Simulation summary

Formula; Case; Theory; Remark; Result
gaseous B(CF3)3; name: tris(trifluoromethyl)borane; ωB97X-D3(BJ); -; "B-C distance (center to ligand) 1.609 Å; C-B-C angle 120 degrees"
gas-phase reaction BH2OC(CH3)(CHC(CH3)(O)) → CH3C(O)CHCCH2 + BH2OH; -; PBE0-D3(BJ); not checked against measurements; "reaction enthalpy at 298 K 222.3 kJ/mol; reaction entropy at 298 K and 1 bar 196 J/(mol K)"
bare Ru(0001); "C atom (in CH3Ga; bonded to 3 H and Ga) of reacted GaMe3 (split into CH3Ga (on Ru) and 2 × CH3 (on Ru)), coverage 0.99 per nm²"; r2SCAN+rVV10; other products may be lower; "bond length C-H 1.09 Å; bond length C-Ga 1.95 Å; height above the adsorbate-free surface's top heavy atom 4.0 Å"
gas-phase reaction Zr(NHtBu)4 → Zr(NHtBu)3 + NHtBu; -; a collision-limit estimate on r2SCAN-D4//PBE0-D3(BJ); not checked against measurements; "log10 of an upper bound on the high-pressure rate constant in s⁻¹ (200 °C) -19.4; log10 of an upper bound on the high-pressure rate constant in s⁻¹ (300 °C) -12.4; log10 of an upper bound on the high-pressure rate constant in s⁻¹ (400 °C) -7.5"
freestanding rutile-type SnO₂ (P42/mnm) nanosheet with (110) faces and a thickness of 4 cation layers; biaxially strained by -2%, no adsorbates; PBEsol on r2SCAN+rVV10 geometries; not checked against measurements; "surface energy (mean of both faces, relative to the equally strained crystal) 1.1 J/m2; energy relative to the bulk rutile (P42/mnm) phase without strain 422.9 meV per cation; energy of the equally strained crystal that it was cut from relative to the bulk rutile (P42/mnm) phase without strain 69.6 meV per cation; magnitude of the difference between its faces' vacuum levels 0.01 eV"
process ZrF(OH)(g) + e⁻ → Zr(OH)(g) + F⁺(g) + 2e⁻; -; B2GP-PLYP-D3(BJ)//ωB97X-D3(BJ); "not checked against measurements; a ground state's spin is unsure; spin-contaminated"; thermochemical threshold energy at 0 K 24.05 eV
amorphous WO₃ slab with a surface OH density of 4.1 per nm², modeling the native oxide on tungsten; reaction MoOF4 → MoOF3* + F*, 10 Pa gas pressure, 1.46 nm² cell; transition-state theory on rev-vdW-DF2//r2SCAN+rVV10; "this method missed its lab check on sticking probabilities; one patch of a glass that a learned potential made; other bonds change too; the product can fall back, so it assumes a further step that takes 1 s; with estimated vibrations"; "log10 of the net rate per site in s⁻¹, ignoring competing reactions (150 °C) -7.0; log10 of the net rate per site in s⁻¹, ignoring competing reactions (250 °C) -8.2; log10 of the net rate per site in s⁻¹, ignoring competing reactions (350 °C) -9.0; log10 of the net rate per site in s⁻¹, ignoring competing reactions (450 °C) -9.5"
an extra Ca atom in hydrogenated amorphous silicon carbonitride (SiCN:H) with 39% H; charge 0, mean over cells' lowest sites; PBEsol on r2SCAN geometries; "not checked against measurements; the glass is a bond-switching model"; "solution energy (against bulk Ca) -0.58 eV; solution energy (against a free Ca atom) -2.69 eV"